Crystal	Space group	System	Functional	Bader charge of the C atom (defect charge -1) [e]
zincblende gallium monophosphide	F-43m	substitutional C on the P site	r²SCAN	-1.45